{"formula": "SiMe3(NEt2) adsorbed on bare W(110)", "case": "molecularly adsorbed at 0.88 per nm²", "xc": "rev-vdW-DF2", "shortest bond length between an H atom of the adsorbate and an W atom of the surface [Å]": 2.20}